DFT results

| Compound | Symmetry | System | Functional | Remark | Result |
|---|---|---|---|---|---|
| trigonal Cs$_2$SiH$_6$ | P$\bar{3}$m1, No. 164 | - | r²SCAN | - | harmonic average of the effective mass of holes over crystal directions 1.456 m0 |
| cubic Ba$_2$PoMnO$_6$ | Fm$\bar{3}$m, No. 225 | - | HSE12 | not the ground state | harmonic average of the effective mass of holes over crystal directions 0.130 m0; maximum local spin moment 2.929 μ_B |
| monoclinic ordered CdSe$_{0.75}$Te$_{0.25}$ | Cm, No. 8 | - | LDA | doubtful: the gap is so narrow that the bands may be inverted | harmonic average of the effective mass of holes over crystal directions 0.094 m0 |
| Mg2Al2S3Te2 | P-3m1 | - | SCAN+rVV10 | - | harmonic average of the effective mass of holes over crystal directions 0.355 m0 |
| monoclinic Li$_2$MgZrSe$_4$ | P2/m, No. 10 | - | HSE | - | harmonic average of the effective mass of holes over crystal directions 0.437 m0 |
| trigonal TlMnAsI$_6$ | P312, No. 149 | - | GGA-PBEsol | - | harmonic average of the effective mass of holes over crystal directions 0.732 m0; polycrystalline shear modulus in the Voigt-Reuss-Hill approximation 6.91 GPa; modulus of elasticity (Hill average) 18.20 GPa; elastic modulus C$_{11}$ 33.67 GPa; elastic modulus C$_{12}$ 16.04 GPa; elastic modulus C$_{13}$ 12.24 GPa |
| monoclinic CuZnGaS$_3$ | Cm, No. 8 | - | GGA-PBEsol | - | harmonic average of the effective mass of holes over crystal directions 0.377 m0; polycrystalline shear modulus in the Voigt-Reuss-Hill approximation 36.02 GPa; modulus of elasticity (Hill average) 94.50 GPa; maximum zone-centre vibrational frequency of the computational cell 376.9 cm^-1; VRH Poisson's ratio 0.312; aggregate compressional wave velocity V$_P$ 5.479 km s⁻¹ |
| monoclinic Cu$_2$CdGeS$_3$Se | Cm, No. 8 | - | r²SCAN | - | harmonic average of the effective mass of holes over crystal directions 0.304 m0 |
| ZnTe | R-3m | sheet, 1 layer | rVV10 | - | harmonic average of the effective mass of holes over crystal directions 0.221 m0 |
| tetragonal Al$_2$TeSe$_4$ | I4/m, No. 87 | - | GGA-PBEsol | - | harmonic average of the effective mass of holes over crystal directions 0.869 m0; polycrystalline shear modulus in the Voigt-Reuss-Hill approximation 22.01 GPa; modulus of elasticity (Hill average) 50.57 GPa; elastic modulus C$_{11}$ 51.57 GPa; elastic modulus C$_{12}$ -4.36 GPa |
| Ba4Se3Te | I4/mmm | - | GGA-PBEsol | - | harmonic average of the effective mass of holes over crystal directions 0.404 m0; polycrystalline shear modulus in the Voigt-Reuss-Hill approximation 21.53 GPa; modulus of elasticity (Hill average) 54.23 GPa; elastic modulus C$_{11}$ 88.81 GPa; elastic modulus C$_{12}$ 11.43 GPa; elastic modulus C$_{13}$ 11.81 GPa |
| ZrS2 | R-3m | - | rVV10 | - | harmonic average of the effective mass of holes over crystal directions 0.768 m0 |
| rhombohedral RbScTe$_2$ | R$\bar{3}$m, No. 166 | - | TASK | - | harmonic average of the effective mass of holes over crystal directions 0.363 m0 |
| Ba2SrCaO4 | P4/mmm | - | HSE12 | doubtful | harmonic average of the effective mass of holes over crystal directions 0.815 m0 |
| Cs2CaCl2I2 | I4/mmm | - | GGA-PBEsol | - | harmonic average of the effective mass of holes over crystal directions 1.115 m0 |
| ε-InSe | P$\bar{6}$m2, No. 187 | freestanding sheet, 2 layers | PBEsol+D3(BJ) | - | harmonic average of the effective mass of holes over crystal directions 2.383 m0 |